Calculated properties

| formula | symmetry | case | method | result |
|---|---|---|---|---|
| InGa₂N₂As | No. 156 | at 5 GPa | GGA-PBEsol | density of states within about 0.2 eV of the Fermi level 0.099 states/eV per atom |
| MoRh₂Zn | No. 139 | - | r²SCAN | density of states within about 0.2 eV of the Fermi level 0.608 states/eV per atom; mean Fermi velocity 3.375 10⁵ m/s; Drude plasma energy (mean over directions) 3.989 eV; Drude plasma energy (in the basal plane) 3.967 eV; Drude plasma energy (along c) 4.033 eV; resistivity times mean free path, ρλ (mean over directions) 13.55 10⁻¹⁶ Ω m² |